| Crystal | Symmetry | Theory | λep |
|---|---|---|---|
| La₂N | I4₁/amd, tetragonal | linear response in PBEsol | 0.79 |
| LiTi₂Mo | Fm3̄m, cubic | linear response in PBEsol | 0.42 |
| platinum digermanide (PtGe₂) | Pnnm, orthorhombic | linear response in r2SCAN | 0.45 |
| BaCdGe | P6̄m2, hexagonal | linear response in PBEsol | 0.39 |